Computed values

Crystal; Space group; Case; Theory; Remark; Result
TaW3; Fm-3m; (110) surface; r²SCAN; -; "H₂O adsorption energy using the regularized-restored SCAN (r²SCAN) functional -0.81 eV; NH₃ adsorption energy using the regularized-restored SCAN (r²SCAN) functional -1.16 eV; ΔE_ad(H₂O) − ΔE_ad(NH₃) from DFT with r²SCAN 0.35 eV"
Ni3Si5P; Imm2; (010) surface, slab: large; r²SCAN; -; "H₂O adsorption energy using the regularized-restored SCAN (r²SCAN) functional -0.22 eV; NH₃ adsorption energy using the regularized-restored SCAN (r²SCAN) functional -0.69 eV; ΔE_ad(H₂O) − ΔE_ad(NH₃) from DFT with r²SCAN 0.47 eV"
CoPt₂; P3̄m1; (0001) facet, slab: large; r²SCAN; -; H₂O adsorption energy using the regularized-restored SCAN (r²SCAN) functional -0.32 eV
MoC; Immm; (001) facet, slab: large; r²SCAN; -; H₂O adsorption energy using the regularized-restored SCAN (r²SCAN) functional -0.23 eV
γ-TiCu; -; (001) facet, slab: large; r²SCAN; -; "H₂O adsorption energy using the regularized-restored SCAN (r²SCAN) functional -0.43 eV; NH₃ adsorption energy using the regularized-restored SCAN (r²SCAN) functional -0.66 eV; ΔE_ad(H₂O) − ΔE_ad(NH₃) from DFT with r²SCAN 0.23 eV"
Cu₆PtO₈; C2/m; (101) facet, slab: large; r²SCAN; -; "H₂O adsorption energy using the regularized-restored SCAN (r²SCAN) functional -1.29 eV; NH₃ adsorption energy using the regularized-restored SCAN (r²SCAN) functional -2.03 eV; ΔE_ad(H₂O) − ΔE_ad(NH₃) from DFT with r²SCAN 0.74 eV"
Ni₂Ir₃Pt₃; P4/mmm; (104) facet, slab: large; r²SCAN; -; "H₂O adsorption energy using the regularized-restored SCAN (r²SCAN) functional -0.60 eV; NH₃ adsorption energy using the regularized-restored SCAN (r²SCAN) functional -1.23 eV; ΔE_ad(H₂O) − ΔE_ad(NH₃) from DFT with r²SCAN 0.62 eV"
hP12-WB₂; P6₃/mmc; (101̄2) facet, slab: large; r²SCAN; -; "H₂O adsorption energy using the regularized-restored SCAN (r²SCAN) functional -0.91 eV; NH₃ adsorption energy using the regularized-restored SCAN (r²SCAN) functional -1.47 eV; ΔE_ad(H₂O) − ΔE_ad(NH₃) from DFT with r²SCAN 0.55 eV"
PbO; I41/a; (101) surface; r²SCAN; -; H₂O adsorption energy using the regularized-restored SCAN (r²SCAN) functional -0.70 eV
ReMn₇Co₁₆Si₈; Fm3̄m; (110) facet, slab: large; r²SCAN; -; "H₂O adsorption energy using the regularized-restored SCAN (r²SCAN) functional -0.67 eV; NH₃ adsorption energy using the regularized-restored SCAN (r²SCAN) functional -1.25 eV; ΔE_ad(H₂O) − ΔE_ad(NH₃) from DFT with r²SCAN 0.58 eV"
W₃Ni₂Ir₃; Amm2; (001) facet, slab: large; r²SCAN; -; H₂O adsorption energy using the regularized-restored SCAN (r²SCAN) functional -0.69 eV
Ti2Cu2P3; R-3m; (01-15) surface, slab: large; r²SCAN; -; "H₂O adsorption energy using the regularized-restored SCAN (r²SCAN) functional -0.68 eV; NH₃ adsorption energy using the regularized-restored SCAN (r²SCAN) functional -0.98 eV; ΔE_ad(H₂O) − ΔE_ad(NH₃) from DFT with r²SCAN 0.30 eV"
VO₂(M1); P2₁/c; (011) facet; r²SCAN; -; H₂O adsorption energy using the regularized-restored SCAN (r²SCAN) functional -0.77 eV
Ni3Ir4Zn; P-6m2; (0001) surface, slab: large; r²SCAN; -; "H₂O adsorption energy using the regularized-restored SCAN (r²SCAN) functional -0.60 eV; NH₃ adsorption energy using the regularized-restored SCAN (r²SCAN) functional -1.07 eV; ΔE_ad(H₂O) − ΔE_ad(NH₃) from DFT with r²SCAN 0.46 eV"
MnCo₃B₄; Pm; (210) facet, slab: large; r²SCAN; -; "H₂O adsorption energy using the regularized-restored SCAN (r²SCAN) functional -0.72 eV; NH₃ adsorption energy using the regularized-restored SCAN (r²SCAN) functional -1.05 eV; ΔE_ad(H₂O) − ΔE_ad(NH₃) from DFT with r²SCAN 0.32 eV"
AcRh₂Sn; Cmcm; slab: large; r²SCAN; −0.90 eV on another face; H₂O adsorption energy using the regularized-restored SCAN (r²SCAN) functional -0.62 eV
IrB; Pnma; (011) facet, slab: large; r²SCAN; -; "H₂O adsorption energy using the regularized-restored SCAN (r²SCAN) functional -0.66 eV; NH₃ adsorption energy using the regularized-restored SCAN (r²SCAN) functional -1.25 eV; ΔE_ad(H₂O) − ΔE_ad(NH₃) from DFT with r²SCAN 0.59 eV"
TaAg₅₅Al₈; P4/mmm; (201) facet, slab: large; r²SCAN; -; "H₂O adsorption energy using the regularized-restored SCAN (r²SCAN) functional -0.81 eV; NH₃ adsorption energy using the regularized-restored SCAN (r²SCAN) functional -1.27 eV; ΔE_ad(H₂O) − ΔE_ad(NH₃) from DFT with r²SCAN 0.45 eV"
Ni₉Au₂O₁₃; Cm; (001) facet, slab: large; r²SCAN; -; H₂O adsorption energy using the regularized-restored SCAN (r²SCAN) functional -1.04 eV
ZnNi₄O₆; Cmcm; (001) facet; r²SCAN; -; "H₂O adsorption energy using the regularized-restored SCAN (r²SCAN) functional -1.36 eV; NH₃ adsorption energy using the regularized-restored SCAN (r²SCAN) functional -1.43 eV; ΔE_ad(H₂O) − ΔE_ad(NH₃) from DFT with r²SCAN 0.070 eV"
Pt7Ag8Sn; R-3m; (0001) surface, slab: large; r²SCAN; -; "H₂O adsorption energy using the regularized-restored SCAN (r²SCAN) functional -0.43 eV; NH₃ adsorption energy using the regularized-restored SCAN (r²SCAN) functional -0.73 eV; ΔE_ad(H₂O) − ΔE_ad(NH₃) from DFT with r²SCAN 0.31 eV"
Cu6IrO8; P2/m; (102) surface, slab: large; r²SCAN; -; "H₂O adsorption energy using the regularized-restored SCAN (r²SCAN) functional -1.44 eV; NH₃ adsorption energy using the regularized-restored SCAN (r²SCAN) functional -2.01 eV; ΔE_ad(H₂O) − ΔE_ad(NH₃) from DFT with r²SCAN 0.57 eV"
CoIrSi₂; P2₁/m; (011) facet, slab: large; r²SCAN; -; "H₂O adsorption energy using the regularized-restored SCAN (r²SCAN) functional -0.66 eV; NH₃ adsorption energy using the regularized-restored SCAN (r²SCAN) functional -1.23 eV; ΔE_ad(H₂O) − ΔE_ad(NH₃) from DFT with r²SCAN 0.56 eV"
ordered W₅ReGe₀.₅Si₀.₅; Pmma; (001) facet, slab: large; r²SCAN; -; "H₂O adsorption energy using the regularized-restored SCAN (r²SCAN) functional -0.59 eV; NH₃ adsorption energy using the regularized-restored SCAN (r²SCAN) functional -1.11 eV; ΔE_ad(H₂O) − ΔE_ad(NH₃) from DFT with r²SCAN 0.53 eV"
Ni₂₆IrPt₄AuGe₃₀BSb; Pm; (011) facet, slab: large; r²SCAN; -; "H₂O adsorption energy using the regularized-restored SCAN (r²SCAN) functional -0.41 eV; NH₃ adsorption energy using the regularized-restored SCAN (r²SCAN) functional -1.18 eV; ΔE_ad(H₂O) − ΔE_ad(NH₃) from DFT with r²SCAN 0.77 eV"
Zn₂PtRu₃O₁₂; Cmmm; (100) facet, slab: large; r²SCAN; -; "H₂O adsorption energy using the regularized-restored SCAN (r²SCAN) functional -0.61 eV; NH₃ adsorption energy using the regularized-restored SCAN (r²SCAN) functional -2.20 eV; ΔE_ad(H₂O) − ΔE_ad(NH₃) from DFT with r²SCAN 1.60 eV"
CoPt₅P; P4/mmm; (001) facet, slab: large; r²SCAN; -; "H₂O adsorption energy using the regularized-restored SCAN (r²SCAN) functional -0.19 eV; NH₃ adsorption energy using the regularized-restored SCAN (r²SCAN) functional -0.53 eV; ΔE_ad(H₂O) − ΔE_ad(NH₃) from DFT with r²SCAN 0.34 eV"
Ag14AlSn; Amm2; (100) surface, slab: large; r²SCAN; -; "H₂O adsorption energy using the regularized-restored SCAN (r²SCAN) functional -0.36 eV; NH₃ adsorption energy using the regularized-restored SCAN (r²SCAN) functional -0.69 eV; ΔE_ad(H₂O) − ΔE_ad(NH₃) from DFT with r²SCAN 0.32 eV"
Ni₄Pt₇; P1̄; (112) facet; r²SCAN; -; "H₂O adsorption energy using the regularized-restored SCAN (r²SCAN) functional -0.67 eV; NH₃ adsorption energy using the regularized-restored SCAN (r²SCAN) functional -1.09 eV; ΔE_ad(H₂O) − ΔE_ad(NH₃) from DFT with r²SCAN 0.42 eV"
Ni₃GaSi₅; P3m1; (0001) facet, slab: large; r²SCAN; -; H₂O adsorption energy using the regularized-restored SCAN (r²SCAN) functional -0.33 eV
CoNi₂; P3̄m1; (0001) facet, slab: large; r²SCAN; -; H₂O adsorption energy using the regularized-restored SCAN (r²SCAN) functional -0.37 eV
CoIr₂; P6̄m2; (0001) facet, slab: large; r²SCAN; -; H₂O adsorption energy using the regularized-restored SCAN (r²SCAN) functional -0.47 eV